Within revPBE, cubic MnCoSe [F-43m] is found to have a net spin moment of 1.33 μ_B/atom. orthorhombic RbFeZr2O6 [Amm2] was studied in PBEsol (remark: not the ground state), where its net spin moment equals 0.50 μ_B/atom. Within PBEsol, MnFe2CoB2 [Cmm2] is found to have a net spin moment of 0.79 μ_B/atom. rhombohedral CdMnO2 [R-3m] was studied in r2SCAN, where its net spin moment equals 1.25 μ_B/atom. Within PBE+U, orthorhombic CsFeBO3 [P212121] is found to have a net spin moment of 0.00 μ_B/atom. Within PBEsol, Mn3PtN [R-3m] (at 16 GPa) is found to have a net spin moment of 0.00 μ_B/atom. monoclinic VSn3S8 [P2/m] (under uniaxial strain of -1.6% in the [010] direction) was studied in PBE+D3(BJ), where its net spin moment equals 0.06 μ_B/atom. orthorhombic Nb2MoVO8 [Cmm2] was studied in r2SCAN (remark: not the ground state), where its net spin moment equals 0.25 μ_B/atom. A free-standing 2D crystal of VWTe4 (fixed TaWTe4 cell) was studied in PBEsol, where its net spin moment equals 0.14 μ_B/atom. TiMn2 Laves phase was studied in r2SCAN (remark: doubtful), where its net spin moment equals 1.56 μ_B/atom. orthorhombic MnFe2Ni9 [Cmmm] ((001) in-plane biaxial strain of +1.6%) was studied in PBEsol, where its net spin moment equals 1.21 μ_B/atom. Within r2SCAN, tetragonal MnSn2 (manganese distannide) [I4/mcm] (under uniaxial strain of +1% in the [100] direction) is found to have a net spin moment of 0.91 μ_B/atom. Within PBE, Co3Pt3Al2 [Fmmm] (spins ferromagnetic) is found to have a net spin moment of 0.59 μ_B/atom. Within PBE, a free-standing 2D crystal of VOBrI is found to have a net spin moment of 0.25 μ_B/atom. Within PBEsol, tetragonal CrH2 (chromium dihydride) [I4/mmm] is found to have a net spin moment of 0.00 μ_B/atom. triclinic Li2CuW2O8 [P-1] (under uniaxial strain of +1.5% in the [100] direction) was studied in revPBE, where its net spin moment equals 0.08 μ_B/atom. B2 NiMn [Pm-3m] (at 5 GPa) was studied in PBEsol, where its net spin moment equals 2.14 μ_B/atom. Within PBEsol, rhombohedral La2TiFeO6 [R-3] ((0001) in-plane biaxial strain of -2%) is found to have a net spin moment of 0.40 μ_B/atom. Within r2SCAN, Rb3KMn2O6 [P63/mcm] is found to have a net spin moment of 0.50 μ_B/atom. VS2 [Pa-3] (-1% biaxial strain in the (001) plane) was studied in PBEsol, where its net spin moment equals 0.47 μ_B/atom. Within SCAN, orthorhombic Hf2TiVN4 [Cmmm] ((001) in-plane biaxial strain of +1%) (remark: doubtful) is found to have a net spin moment of 0.19 μ_B/atom. Within PBE, Mn3Pd3AsP2 [P-62m] (on the lattice of Mn3Ni3AsP2) is found to have a net spin moment of 0.80 μ_B/atom. Within PBE, pyrophanite (manganese titanate) ((0001) in-plane biaxial strain of -4.5%) is found to have a net spin moment of 0.00 μ_B/atom. rhombohedral Rb2MnNiF6 [R3m] was studied in r2SCAN, where its net spin moment equals 0.20 μ_B/atom.